We ran r2SCAN on hexagonal NaHg$_{2}$O$_{2}$I [P6$_{2}$22, no. 180] and found that its electronic permittivity is 4.85, its ionic permittivity is 4.72, its refractive index is 2.20, its birefringence is 0.219, its reflectance below the gap is 0.141 and its electronic polarisability is 17.6 Å³ per formula unit.

We ran HSE06 on AuAl5S8 [F-43m] and found that its electronic permittivity is 6.25, its refractive index is 2.50, its birefringence is 0.000, its reflectance below the gap is 0.184 and its electronic polarisability is 39.1 Å³ per formula unit.